Computed values

cubic SrNbO$_{3}$, at 15 GPa; PBEsol+DMFT; largest local d moment surviving at long times in the paramagnet 0.117 Bohr magnetons; instantaneous d-shell moment (maximum over sites) 1.486 Bohr magnetons; quasiparticle mass renormalization 1.176
HfAu8 [I4/mmm]; r²SCAN; volume per atom 17.9 Å3/atom
monoclinic Mg$_{2}$SnO$_{4}$ (magnesium tin oxide) [C2/m], +0.75% [100] uniaxial strain; RS-DDH; computed minimum direct band gap 5.447 eV
cubic Ba$_{2}$IrZnS$_{6}$ (barium iridium zinc sulfide) [Fm$\bar{3}$m]; MACE-MPA-0 (machine-learned potential); enthalpy of formation -0.82 eV per atom
BaPtIrGe2 [I-4m2]; GGA-PBEsol; volume per atom 21.3 Å3/atom
trigonal intermetallic Fe$_{7}$Mn$_{3}$ [P3m1]; PBEsol+DMFT (remark: doubtful: the result may owe much to the strain of another method's geometry); largest local d moment surviving at long times in the paramagnet 0.371 Bohr magnetons; instantaneous d-shell moment (maximum over sites) 2.067 Bohr magnetons; quasiparticle mass renormalization 1.523
cubic Mn$_{3}$Se$_{4}$ (manganese selenide) [Fd$\bar{3}$m], cell parameters taken from Ni$_{3}$Se$_{4}$; SevenNet-0 (machine-learned potential); bulk elastic modulus 73 GPa
tetragonal ScCrO$_{4}$ (scandium chromium oxide) [I4$_{1}$/amd], starting space group Fddd; GGA-PBEsol; total magnetic moment per atom 0.16 μB/atom
Li2TeCl6 [P-31m], +4.5% uniaxial strain along [1-100]; HSE06+D3; volume per atom 24.6 Å3/atom
rhombohedral Ge$_{4}$OF$_{6}$ [R3]; HSE06+BSE; binding energy of the first direct exciton 1.263 eV; first bright exciton energy E$_{X}$ 3.968 eV; refractive index at 589 nm including excitonic effects 1.945
tetragonal Rb$_{2}$MgMnF$_{6}$ (rubidium magnesium manganese fluoride) [P4/mmm]; PBEsol+DMFT (remark: not the ground state); largest local d moment surviving at long times in the paramagnet 4.918 Bohr magnetons; instantaneous d-shell moment (maximum over sites) 4.926 Bohr magnetons
hexagonal Na$_{3}$Sc$_{3}$Ga$_{2}$N$_{6}$ (sodium scandium gallium nitride) [P$\bar{6}$], +0.8% (0001) biaxial strain; GGA-PBEsol; volume per atom 13.3 Å3/atom
Ta5C4N [R-3m]; PET-OMat-S (machine-learned potential); volume per atom 11.2 Å3/atom
monoclinic C$_{20}$H$_{8}$N$_{2}$S$_{4}$ [P2$_{1}$], at 4.5 GPa; rVV10 (remark: without LO-TO splitting); highest Γ-point phonon frequency 3227 cm-1
monoclinic Zr$_{3}$Pt$_{2}$Si$_{4}$ (zirconium platinum silicide) [C2/m]; PET-OMat-S (machine-learned potential); bulk elastic modulus 160 GPa
tetragonal intermetallic Ti$_{5}$Pt$_{3}$ [P4/mmm]; MS-B86bl (remark: doubtful: it includes the strain energy of another functional's geometry); enthalpy of formation -0.78 eV per atom